Calculated properties

Compound & Case & Method & Remark & 0 K formation energy E$_f$ relative to bulk rutile (P42/mnm) and H$_2$O(g) [meV per cation] & Bulk energy of the corresponding polymorph with respect to rutile (P42/mnm) [meV per cation] \\
\hline
Pbcn GeO$_2$ (001) slab model (α-PbO$_2$ prototype, 6 cation layers, no substrate) & indexed with a = 4.3 Å, b = 5.3 Å, c = 4.8 Å, (2×1) slab, each surface with 2 adsorbed H$_2$O per 46 Å² & r²SCAN+rVV10 & not checked against measurements & 244.0 & 99.7 \\